Computed values

According to GGA-PBEsol, Co6Ge4MgSi2 (space group P-6m2) (remark: doubtful: the cell and its end members may not have kept one structure) has an energy of mixing from MgCo6Ge6 and MgCo6Si6 in the P6/mmm structure of -1.641 meV/atom.